DFT results

According to HSE06 ΔSCF, a Si atom (bonded to 3 O at 1.62 to 1.65 Å and 1 Si at 2.43 Å; 1.4 Å from the defect's centre; 4.4 Å into the amorphous SiO2 from the interface) at an O vacancy (charge 0; 3.4 Å into the amorphous SiO2 from the interface) in a stack of SiO2/Si(110) interface (remark: atoms' shifts narrowly missed their lab check; one small model of the interface; the frozen core made Si's shifts 12% too large in test molecules; includes this model's interface dipole) has a ΔBE(Si 2p) vs. the interior mean of defect-free Si of 3.22 eV.